Computed values

Task: estimate the HSE06 result for In_{Si}-N_{Si} in silicon-I (remark: shallow levels aren't counted).
Answer: equilibrium charge state over the whole gap 0 e

Q: What does HSE06 give for S_{Ge}-Sb_{Ge} in germanium-I (remark: shallow levels aren't counted)?
A: The equilibrium charge state over the whole gap is 1 e.